CrOSe (space group C2/m) / DFT-r2SCAN / formation energy -1.40 eV per atom
calcium copper oxide (Ca4Cu5O10) (space group Cmme) / DFT-r2SCAN / energy above hull 5 meV/atom / cohesive energy 4.78 eV/atom / density 4.57 g/cm³